{"formula": "reedmergnerite (NaSi3BO8)", "xc": "r2SCAN+rVV10", "net moment [μB per atom]": 0.00}